First-principles data

1. CsRbTlBi [Imm2, No. 44]: PET-OMat-S (machine-learned potential) bulk elastic modulus 10 GPa